According to SevenNet-l3i5 (machine-learned potential), ScTaInC in P3̄m1, No. 164 (P3m1 order with 0% unlike pairs) has an E − E(P6̄m2 ordering) of 79.56 meV/atom.